- alpha-Al2O3, Cu_i-La_Al associate, charge 0, spin 1/2, about C1 symmetry, nucleus: Cu with 3 O at 1.95 to 2.00 Å and 1 Al at 2.17 Å, part of the defect and with the most spin: PBEsol on HSE06 geometries (remark: this charge is never the stable one) N↑ − N↓ in the atom's Voronoi cell 0.261 electrons